Computed values

| Crystal | Symmetry | Functional | Remark | Result |
|---|---|---|---|---|
| IrBrF<sub>2</sub> | C2/m | r2SCAN+rVV10 | - | m*<sub>h</sub> (∥ [10−1]) 1.3 m_e; effective mass of holes in the b direction 17 m_e; hole effective mass along a direction 5° from [101] 22 m_e |
| SrPdCu2Ga4 | R-3m | r²SCAN | - | modulus of rigidity 35.9 GPa; E-modulus 92.9 GPa; Poisson's ratio σ 0.30; crystallographic density D<sub>x</sub> 6.92 g/cm³; bulk modulus B 74.4 GPa; elastic anisotropy (universal index) 1.9 |
| ThCd<sub>2</sub> | P6/mmm | r²SCAN | - | ε<sub>2</sub>^inter(0.5 eV) 49; ε<sub>2</sub>^inter(0.75 eV) 45; ε<sub>2</sub>^inter(1 eV) 27; ε<sub>2</sub>^inter(1.25 eV) 32; ε<sub>2</sub>^inter(1.5 eV) 37; ε<sub>2</sub>^inter(2 eV) 30 |
| Mg<sub>4</sub>PdAl | I422 | r²SCAN | metallic, and in good metals electrons carry most of the heat | electronic contribution to the thermal conductivity at 300 K (Wiedemann–Franz law) 88 W m⁻¹ K⁻¹; B/G ratio 3.57; v<sub>l</sub> 5.13 km/s; shear sound velocity 2.32 km/s; average elastic wave velocity v<sub>m</sub> 2.61 km/s; Debye temperature 289 K; minimum lattice thermal conductivity 0.75 W m⁻¹ K⁻¹ |
| Hf<sub>2</sub>Nb<sub>2</sub>Au | I4/mmm | r²SCAN | - | modulus of rigidity 55.3 GPa; E-modulus 148 GPa; Poisson's ratio σ 0.34; crystallographic density D<sub>x</sub> 12.8 g/cm³; bulk modulus B 152 GPa; elastic anisotropy (universal index) 0.08 |
| NiPd<sub>2</sub>O<sub>2</sub>(SeO<sub>4</sub>) | C2/c | r2SCAN+U | - | DOS effective mass m<sub>d</sub>* of the conduction band 4.3 m_e; effective density of states in the conduction band at 300 K 2.2e+20 cm⁻³; E(next same-spin CB) − E(lowest CB) 0.28 eV; hole effective mass m<sub>p</sub>* 1.8 m_e; effective hole mass for density of states calculations 3.9 m_e; N<sub>V</sub> (300 K) 1.9e+20 cm⁻³ |
| VNiRhGa | F-43m | r2SCAN with spin–orbit coupling | - | orbital moment per V atom (M ∥ a) -0.008 Bohr magnetons; orbital moment per Ni atom (M ∥ a) 0.035 Bohr magnetons; orbital moment per Rh atom (M ∥ a) -0.006 Bohr magnetons |
| TlLaHgTe<sub>3</sub> | Cmcm | r2SCAN+rVV10 | - | number of 5d electrons per mercury atom in filled states 9.9; band center ε_5d − E<sub>VBM</sub> of occupied Hg states -6.93 eV; number of 5s electrons per tellurium atom in filled states 1.8; band center ε_5s − E<sub>VBM</sub> of occupied Te states -10.42 eV; number of 5p electrons per tellurium atom in filled states 4.6; band center ε_5p − E<sub>VBM</sub> of occupied Te states -1.67 eV |
| CoSbAsO<sub>6</sub> | P-31c | r2SCAN+U | - | Co-projected spin moment magnitude from a calculation with spin-orbit coupling 2.68 Bohr magnetons |
| Ac<sub>3</sub>Cu<sub>2</sub>MnO<sub>9</sub> | P-3m1 | r2SCAN+U | - | volume per atom 12.1 Å³/atom |
| MoPt<sub>6</sub>Zn | P4/mmm | r2SCAN with spin–orbit coupling | - | magnetic anisotropy energy density 0.66 MJ/m³; magnetocrystalline anisotropy (MCA) 0.50 meV per magnetic atom |
| Ni8Zn36Ga5 | P-43m | r²SCAN | - | Ni 3d contribution to N(E<sub>F</sub>) in states per eV per Ni atom 0.14; Zn 3d contribution to N(E<sub>F</sub>) in states per eV per Zn atom 0.003; Ga 4s contribution to N(E<sub>F</sub>) in states per eV per Ga atom 0.038; Ga 4p contribution to N(E<sub>F</sub>) in states per eV per Ga atom 0.14 |